DFT results

r2SCAN on HSE06 geometries run on α-Al2O3 [R-3c], Zn on Al's site next to a vacancy of Al, charge -2, spin 1, about C1 symmetry, nucleus: Zn with 6 O at 1.93 to 2.20 Å, part of the defect, 3.75 Å from the atom with the most spin finished: ⁶⁷Zn quadrupolar coupling constant C_Q = 17.6 MHz, ∫(ρ↑ − ρ↓) dV over the atom's Voronoi cell = 0.044 electrons